1. RbCrS2 [R3m]: SevenNet-l3i5 (machine-learned potential) lowest optical phonon at the zone centre (negative if imaginary) 77.36 cm⁻¹
2. Cs2N3I [P4/mbm]: DFT (PBEsol) elastic constant C33 23.92 GPa, elastic constant C44 8.35 GPa, Poisson's ratio (Hill average) 0.263, longitudinal speed of sound in a polycrystal 2.522 km/s, transverse speed of sound in a polycrystal 1.429 km/s, elastic Debye temperature 153.8 K
3. AgCuAl2 [Pmm2]: r2SCAN meta-GGA volume 14.7 Å³ per atom
4. Al2CS [P-4m2]: DFT-LDA bulk modulus 121 GPa